Computed values

Q: What does r2SCAN give for an In atom (bonded to 5 O at 2.08 to 2.22 Å) in amorphous In-Zn oxide (In:Zn = 5:1) (defect-free, quenched sample 7) (remark: such values missed their lab check, which had only other elements; a learned potential made the glass)?
A: The quadrupole coupling C_Q of ¹¹⁵In is -193 MHz and the field-gradient asymmetry η is 0.19.

Q: What does PBEsol give for a He interstitial (He_i) in rutile tin(IV) oxide in P42/mnm (in the lowest-energy configuration along its migration path) (remark: not checked against measurements)?
A: The lowest principal value of the elastic dipole (positive if it expands the crystal) (charge 0) is 0.8 eV, the middle principal value of the elastic dipole (positive if it expands the crystal) (charge 0) is 0.9 eV and the highest principal value of the elastic dipole (positive if it expands the crystal) (charge 0) is 5.7 eV.

Q: What does r2SCAN+rVV10 give for the ligand transfer F* + HBr → Br* + HF, which hands Br to a top Ga atom (originally bonded to 5 F) on GaF3(01-12) at its fivefold site (2.01 nm² cell) (remark: this method missed its lab check on barriers; a higher saddle may lie on the way; a lower path may exist; the saddle covers only a later part of the step)?
A: The activation barrier (from the start of the path) is 0.82 eV, the transition-state energy (relative to the separated reactants) is -0.39 eV and the overall barrier (largest rise from any state to a later one, desorption included) is 1.44 eV.

Task: estimate the r2SCAN+rVV10 result for the reaction Ga(Me2amd)* + Cl* + H(Me2amd)(g) → Ga(Me2amd)2* + HCl(g) (Me2amd = N,N'-dimethylacetamidinate) at a top Ga atom (originally bonded to 3 N and 2 Cl) on GaN(0001), with three Cl for every four top Ga atoms (1.05 nm² cell) (remark: not checked against measurements; a state may be metastable; the polar slab has an unscreened field).
Answer: reaction energy of the ligand's uptake 2.88 eV

Task: estimate the ωB97X-D3(BJ) result for the product complex of the gas-phase abstraction Ir(MeCp)(chd) + F → Ir(cyclo[C(CH2)CHCHCHCH])(chd) + HF (doublet; chd: 1,3-cyclohexadiene).
Answer: C-H distance (bond that the reaction breaks) 2.90 Å, C-H Mayer bond order (bond that the reaction breaks) 0.00, F-H distance (bond that the reaction forms) 0.95 Å and F-H Mayer bond order (bond that the reaction forms) 0.91

Q: What does PBEsol on r2SCAN geometries give for vacancy-mediated Sb diffusion in Ta2AlC in P63/mmc (replacing aluminum, with an aluminum-site vacancy as its partner) (remark: not checked against measurements)?
A: The solute-vacancy binding energy (positive if they attract) is 0.45 eV.

Task: estimate the r2SCAN with half a core hole result for an O atom (neighbours Ga at 1.85 Å (which has 4 O), In at 2.10 Å (5 O), In at 2.19 Å (5 O), In at 2.64 Å (6 O)) in amorphous In-Ga oxide (In:Ga = 3:1) (defect-free, quenched sample 6, 1 eV broadening, energy scale calibrated to ZnO's measured peak) (remark: such values missed their lab check; a learned potential made the glass).
Answer: onset of the O K-edge absorption (where the cross-section reaches 0.25 Mb) 531.91 eV, centroid of the O K-edge absorption (over 528 to 548 eV) 538.47 eV, peak energy of the O K-edge absorption (1st of 3 peaks) 534.7 eV, peak energy of the O K-edge absorption (2nd of 3 peaks) 538.2 eV and peak energy of the O K-edge absorption (3rd of 3 peaks) 542.0 eV

Task: estimate the r2SCAN+rVV10//rev-vdW-DF2 result for the reaction Al(EtCp)(CH3)* → Al(CH3)* + (EtCp)* on Al-terminated Ni2Al3(10-11) (remark: the same calculation in rev-vdW-DF2 missed its lab check; an adsorbate's ring lies on the surface, and has nearly left its metal).
Answer: activation barrier from the adsorbed reactant 0.21 eV

Q: What does r2SCAN on HSE06 geometries give for Ca on the Ga site (Ca_Ga) in β-gallium sesquioxide (charge 0, spin 1/2, on the Ga site with 6 O at a mean 2.00 Å, about C1 symmetry, nucleus: O with 3 Ga at 1.84 to 1.97 Å, 2.81 Å from the atom with the most spin) (remark: in a test radical the isotropic part was over 25% off the all-electron value)?
A: The isotropic ¹⁷O hyperfine coupling a is -17.5 MHz and the axial ¹⁷O hyperfine coupling b (A∥ = a + 2b) is -15.4 MHz.

Q: What does r2SCAN+rVV10 give for aluminum–gadolinium co-doped tetragonal Hf0.5Zr0.5O2 (P42/nmc), on 3.12% and 3.12% of cation sites respectively, with 1.56% of O sites vacant as compensation (unstressed, disorder represented by a single Hf15Zr15AlGdO63 quasirandom cell)?
A: The mean Bader charge of Al is 2.59 e, the mean Bader charge of Hf is 2.73 e, the mean Bader charge of Zr is 2.69 e, the mean Bader charge of Gd is 2.22 e and the mean Bader charge of O is -1.37 e.

Task: estimate the rev-vdW-DF2 result for the reaction CH3CH2OH* → CH3CHOH* + H* on Ru(0001) precovered with 1.3 cod per nm² (1.59 nm² cell, cod: 1,5-cyclooctadiene) (remark: not checked against measurements).
Answer: reaction energy (each species adsorbed separately) -0.15 eV

Task: estimate the r2SCAN+rVV10 result for the band of the O-H stretch of hydrogen-bonded OH bonded to Si (the higher in wavenumber of 2 such; one mode per cell) at the reacting site after the step Ge-O-H* + Hf(NMe2)4 → Ge-O-Hf(NMe2)3* + HNMe2 (earlier: GeCl4 binds at O-H and loses Cl as HCl, then H2O replaces the grafted group's Cl with OH, releasing HCl (three times)) on hydroxylated α-cristobalite SiO2(101) (single silanols, 4.9 OH/nm²) (cell covering 1.6 square nanometres) (remark: such values missed their lab check in r2SCAN+rVV10; the product may have lower forms; rough for a hydrogen-bonded group).
Answer: anharmonic wavenumber (Morse estimate) 3264 cm-1

Task: estimate the HSE06 result for O interstitial near the amorphous HfO2/amorphous SiO2 interface (on the a-SiO2 side, 4.0 Å from interface 1, bonds: 2 O at charge +2, 3 Hf at charge -2) (remark: one site in one model; its depth differs with its charge; this method missed its lab check).
Answer: isotropic O-17 hyperfine coupling of the atom with the most spin (charge state +1) -50.5 MHz

Q: What does DD-r2SCAN give for a Mg–Hf defect pair (Mg_Al–Hf_Al) in theta-aluminum(III) oxide (ground-state configuration in each charge state) (remark: its two charges lie on unlike sites or axes; not checked against measurements)?
A: The transition level above valence band (0/-1) is 7.38 eV, the pressure coefficient of the transition level's height above the valence band (0/-1) is 7 meV/GPa and the pressure coefficient of the transition level's depth below the conduction band (0/-1) is 38 meV/GPa.

Task: estimate the rev-vdW-DF2 result for an OH adsorbate on Si-terminated CoSi2(111) bearing 9.9 N atoms nm⁻² (1.12 nm² of surface per periodic cell) (remark: the surface itself rearranges; the layer rearranges into a higher form than its reference, and a lower one may exist; may include a further rebuilding of the surface).
Answer: shortest bond from adsorbate O to surface Si 1.62 Å and O-H bond length within the adsorbate 0.98 Å

Q: What does RPBE//rev-vdW-DF2 give for Cu(hfac)(cod) adsorbed on Al-terminated θ-CuAl2(001) precovered with 21.9 Cu per nm² (1.83 nm² cell, cod: 1,5-cyclooctadiene, hfac: hexafluoroacetylacetonate) (remark: the same calculation in rev-vdW-DF2 missed its lab check on clean surfaces; the surface itself rearranges; the layer rearranges into a lower form than its reference; an adsorbed state may be short-lived; it may split as it lands; the layer is metastable)?
A: The adsorption energy (negative if bound) is 0.22 eV.

Q: What does r2SCAN give for an O atom (bonded to 1 In and 2 Ga; 2.45 Å from the defect) at interstitial H (charge -1; as H on metal; nearest metals Ga at 1.6 Å, Ga at 2.0 Å, Ga at 2.9 Å, Ga at 3.0 Å and In at 3.1 Å) in a-In-Ga-O (cation ratio In:Ga = 1:2) (remark: not checked against measurements; a learned potential made the glass; usually not the lowest form at this charge; without the cell's charged background, about 0.2 eV higher per unit of positive charge; with the core hole its sign may differ)?
A: The initial-state O 1s binding-energy shift (relative to its element's mean in the defect-free film) is -0.14 eV and the initial-state O 1s binding-energy shift (relative to the same atom without the defect) is -0.30 eV.

Task: estimate the r2SCAN result for S solute atom at the [1-10]-axis Σ3 symmetric tilt CSL boundary on the (111) plane of bcc W (0.70 nm² per solute atom) (remark: this method missed its lab check).
Answer: segregation energy from a substitutional site in bulk W (negative if bound) (most stable site) -3.17 eV

Q: What does optB88-vdW on rev-vdW-DF2 geometries give for an ordered monolayer of the thiol C10H5F17S (R-SH → RS* + ½ H2, R = 1H,1H,2H,2H-perfluorodecyl) on (111) face of bare nickel (packing density 2.4 molecules/nm², 1 per supercell) (remark: not checked against measurements; noisy by about 0.05 eV)?
A: The work function of the uncoated surface is 5.39 eV.

Task: estimate the r2SCAN result for a Ga atom (bonded to 4 O; 3.04 Å from the defect) at an O vacancy (charge 0; the missing O was bonded to 3 Ga; nearest metals Ga at 1.6 Å, Ga at 1.7 Å, Ga at 2.1 Å, Zn at 2.8 Å and Ga at 3.0 Å) in a-Ga-Zn-O (cation ratio Ga:Zn = 5:1) (remark: not checked against measurements; a learned potential made the glass; with the core hole its sign may differ).
Answer: initial-state Ga 1s binding-energy shift (relative to its element's mean in the defect-free film) -0.05 eV and initial-state Ga 1s binding-energy shift (relative to the same atom without the defect) -0.21 eV

Q: What does PBE0-D4//rev-vdW-DF2 give for solid Fe(C16H28P)2 (C16H28P has SMILES CCCc1[p-]c(CCC)c(CCC)c1CCC) (molecular crystal, P21/c, Z = 4 (primitive cell), ordered model of the disordered structure) (remark: the same calculation in rev-vdW-DF2 missed its lab check on differences between like compounds)?
A: The static sublimation energy (no vibrations) is 146.5 kJ/mol, the sublimation enthalpy at 298 K (estimated as the static energy minus 2RT) is 141.5 kJ/mol and the D4 dispersion part of the static sublimation energy is 185.4 kJ/mol.

Task: estimate the HISS + one-dimensional multiphonon theory with HSE06 coupling result for a vacancy of F in CaF2 in Fm-3m (net spin 0 μB at charge +1 and 1 μB at charge 0) (remark: near or past the s-wave limit, so it only shows fast capture; such values missed their lab check badly, and real capture can be far faster).
Answer: direct multiphonon capture cross-section at 300 K (electron capture at charge +1) 3.8e-12 cm²

Q: What does r2SCAN+rVV10 give for one triplet O2 molecule in glassy TiSi2O6 (energetically preferred site in one glass model, centered 2.61 Å from the nearest atom of the unperturbed network, closest approach O–Ti at 2.57 Å) (remark: not checked against measurements; a learned potential made the glass; the search can miss sites where the gas takes an electron or reacts)?
A: The solution energy (from the free gas, negative if bound) is -0.26 eV and the zero-point correction to the solution energy is 0.04 eV.

Q: What does HISS give for interstitial hydrogen in amorphous indium gallium magnesium oxide (In:Ga:Mg = 1:1:1) (remark: a learned potential made the glass; not checked against measurements; some of its traps are shallow in r2SCAN, and may ionise in a larger cell)?
A: The standard deviation over sites of the energy as a hydroxyl beside two trapped electrons less that as a hydride (charge -1) is 0.43 eV.

Task: estimate the HSE06 on r2SCAN+rVV10 geometries result for wurtzite Al0.75Sc0.25N co-doped with Si on 8.33% of cation sites and C on 8.33% of anion sites (unstressed, disorder represented by a single Al32Sc12Si4C4N44 quasirandom cell) (remark: this method missed its lab check).
Answer: calculated band gap (counting any defect levels) 3.61 eV

Task: estimate the r2SCAN ΔSCF on HSE06 geometries result for a Hf atom (bonded to 6 O at 1.98 to 2.28 Å; 3.4 Å from the defect's centre; 3.6 Å into the amorphous HfO2 from the SiO2/HfO2 interface nearest the channel's lower face) at an O vacancy (charge +2; 4.8 Å into the amorphous HfO2 from the SiO2/HfO2 interface nearest the channel's upper face) in a stack of HfO2/SiO2 on Si(110) (remark: atoms' shifts narrowly missed their lab check; one small model of the interface; includes a wider rearrangement of the stack; a final state kept from drawing electrons into an empty level; the frozen core made Hf's shifts 21% too large in test molecules).
Answer: core-level Hf 4f binding-energy shift (relative to the mean line inside the amorphous HfO2 without the defect) 0.84 eV

Task: estimate the HSE06-D3(BJ)//r2SCAN+rVV10 result for the etch step (*N)2Si(OH)2 + H2O(g) + H2O(g) → (*N)Si(OH)3 + *NH + H2O(g) (H2O breaking the Si-N back bond, with a second H2O as the proton's relay; once the site has reacted with 1 H2O) on amorphous Si3N4 substrate covered with NH2 at 4.3 per nm² and NH at 4.3 per nm² (attack on the 1.74 Å bond of the Si with pre-reaction bonds to O (1.65, 1.66 Å) and N (1.74, 1.74 Å), in a cell of 1.16 nm²) (remark: one patch of a glass that a learned potential made; one site of one small amorphous model; the surface is metastable, as it has a lower form).
Answer: calculated gap of the thin slab with its surface states (before the step) 4.32 eV, highest occupied level of the slab (before the step, relative to vacuum) -5.19 eV and lowest unoccupied level of the slab (before the step, relative to vacuum) -0.87 eV

Q: What does r2SCAN+rVV10 give for a gain peak (mostly the Si-H stretch of SiH2 bonded to Cl and Ge; the lower in wavenumber of 2 such) in the infrared difference spectrum (after less before, reacting groups only, field normal to the surface, 20 cm-1 line width) of the step SiH3Cl(g) → SiH2Cl* + H* (at the two atoms of one dimer (bare Si and bare Ge)) on clean 2×1-reconstructed Si(001) surface (cell covering 2.4 square nanometres) (remark: not checked against measurements; the product may have lower forms)?
A: The infrared intensity gained (per cell, as that of one line of the same height) is 3.0 km/mol.

Task: estimate the r2SCAN+rVV10//rev-vdW-DF2 result for I transfer to the surface (AlI3* → AlI2* + I*) on the Al-terminated Al3Ti(110) slab with a preadsorbed Ti layer of 17.9 atoms nm⁻² (1.4 nm² of surface per periodic cell) (remark: the same calculation in rev-vdW-DF2 missed its lab check on clean surfaces' barriers; the surface itself rearranges; the program warned about an electronic state; the saddle is mainly another motion than the bond's breaking; the clean surface's value is doubtful; further bonds break past the saddle; it binds differently on the clean surface).
Answer: energy of the transition state less that on the clean surface, both relative to the gas -1.79 eV

Task: estimate the ωB97M-V/SMD//B3LYP-D4 result for the intermediate in the aqueous cleavage of the B-O bond of [B(OH)3-OSiH3]⁻ (a cluster model of borosilicate glass) by HF (3 further explicit waters, etchant at 1 mol/L, dissociative path; at this point: with the bond broken and nothing in its place).
Answer: intrinsic atomic orbital charge on the central B 0.95 e and intrinsic atomic orbital charge on the leaving O -0.95 e

Q: What does ωB97M-V/C-PCM//B3LYP-D4 give for NH3-assisted hydrolysis of the Ge–Si bond in the SiGe cluster model Ge(SiH3)2(OH)-SiH3 in aqueous solution (associative pathway, 3 additional explicit waters, etchant concentration 1 mol/L) (remark: this method missed its lab check; no saddle was found, so a constrained structure stands in for it)?
A: The Gibbs energy of the second transition state relative to the separated reactants (Ge-Si breaks, 25 °C) is 121.8 kJ/mol.

Task: estimate the HSE06 on r2SCAN geometries result for a Zn atom (bonded to 4 O at 1.91 to 2.03 Å) in amorphous In-Ga-Zn oxide (In:Ga:Zn = 2:1:2) (defect-free, quenched sample 7) (remark: such values missed their lab check; a learned potential made the glass).
Answer: quadrupole coupling C_Q of ⁶⁷Zn 28.4 MHz